PBEsol predicts that GaAl4P5 (Cm) (-2% biaxial strain in the (001) plane) has an a-axis length of 12.56 Å, a b of 3.787 Å, a c of 9.495 Å, a density of 2.772 g cm⁻³, a mean nearest-neighbour (NN) spacing of 2.341 Å and a shortest Al–X distance (X in the first shell) of 2.342 Å.
LDA predicts that intermetallic Ce₃Ga (Pm-3m) has a heat of formation of -0.20 eV/atom.